Calculations on a pair made of a Mn-for-Ga substitution and a Li-for-Ga substitution in wurtzite GaN (charge -2, spin 2, about Cs symmetry, nucleus: Ga with 4 N at 1.91 to 1.95 Å, 3.22 Å from the atom with the most spin) with PBEsol on HSE06 geometries yield a nuclear quadrupole coupling constant (NQCC) of gallium-69 of -7.40 MHz and a spin density integrated over the atom's Voronoi cell of 0.012 electrons.
Calculations on a pair made of a Be-for-Ga substitution and an Al-for-Ga substitution in β-Ga2O3 (charge +1, spin 1, on the Ga site with 4 O at a mean 1.84 Å and the Ga site with 6 O at a mean 2.00 Å, about C1 symmetry, nucleus: Ga with 6 O at 1.92 to 2.16 Å, 2.16 Å from the atom with the most spin) with r2SCAN on HSE06 geometries yield a nuclear quadrupole coupling constant (NQCC) of gallium-69 of 24.7 MHz and a spin density integrated over the atom's Voronoi cell of -0.007 electrons.